Simulation summary

a free-standing (-111) film of 3 cation layers cut from monoclinic (P21/c) Hf0.5Zr0.5O2, Hf and Zr in alternate planes, bare
functional: r²SCAN+rVV10
remark: not checked against measurements
average cation Bader charge in cation layer 1 from the surface (averaged over both surfaces): 2.63 e
average cation Bader charge in cation layer 2 from the surface (averaged over both surfaces): 2.67 e

the aqueous cleavage of the Si-N bond of Si(OSiH3)(NH2)2-NHSiH3 (a cluster model of silicon oxynitride) by water (helped by H3PO4), 3 further explicit waters, etchant at 1 mol/L, associative path
functional: LC-ωPBE-D3(BJ)/SMD//B3LYP-D4
remark: this method missed its lab check
free energy of the pre-reaction complex with respect to the isolated reactants at 25 °C: -1.0 kJ mol⁻¹
free energy of intermediate 1 (adduct) at 25 °C with respect to the separated reactants: -25.3 kJ mol⁻¹
ΔG(separated reactants → TS2) at 25 °C with 2 H transfers in TS2: -20.9 kJ mol⁻¹
Gibbs free energy of the second intermediate (adduct) relative to the separated reactants at 25 °C: -58.4 kJ mol⁻¹
G(TS3, Si-O forming) − G(separated reactants) at 25 °C: -11.2 kJ mol⁻¹
Gibbs energy ΔG at 25 °C of the third intermediate (an adduct) referenced to infinitely separated reactants: -48.9 kJ mol⁻¹

Ca(OH)⁺ + OH⁻ channel in the electron-impact ion-pair dissociation of gas-phase Ca(OH)2
functional: PBE0-D3(BJ)//ωB97X-D3(BJ)
remark: not checked against measurements
thermochemical threshold Eth(0 K): 8.33 eV

α-AlF3, As_Al
functional: HSE06
shortest As–F bond length, q = -2: 1.83 Å
distance of the As atom from the lattice site, charge -2: 0.98 Å
shortest As–F bond length, q = -3: 1.87 Å
distance of the As atom from the lattice site, charge -3: 1.29 Å